Computed values

Task: estimate the r2SCAN+rVV10 result for BeCdSn₂As₄ (I-4).
Answer: elastic shear modulus 34 GPa and modulus of elasticity 87 GPa

Task: estimate the r²SCAN result for MoGeSi (P4/nmm).
Answer: formation energy per atom -0.31 eV per atom

Q: What does r²SCAN give for Li2TiN2 (P-3m1)?
A: The magnetic moment per atom is 0.00 μB per atom.

Q: What does HSE give for SmB3O6 (C2/c)?
A: The formation energy per atom is -2.87 eV per atom.

Task: estimate the r²SCAN result for Pd₅Al₆ (P-3m1).
Answer: ρ 6.97 g/cm³, E_hull (compound itself excluded from the hull) 34 meV atom⁻¹, atomization energy per atom 4.66 eV per atom and DOS at the Fermi level 0.29 per eV per atom

Task: estimate the r2SCAN+DMFT at 600 K with a fixed double counting result for Mn₆AlSi (P4/mmm).
Answer: sensitivity of the electrical resistivity to a factor-of-ten decrease in the assumed scattering rate 5 %, thermoelectric power factor S²σ of the paramagnetic phase at 600 K from DMFT 0.3 μW/(cm K²) and paramagnetic-state electron thermal conductivity at 600 K from dynamical mean-field theory 10.8 W/m·K

Task: estimate the r2SCAN+rVV10 result for BaCuCl₃ (P2₁/c).
Answer: incompressibility 31 GPa

Task: estimate the r²SCAN result for Ga₁₁Se₁₆ (P-4m2).
Answer: formation energy per atom -0.54 eV per atom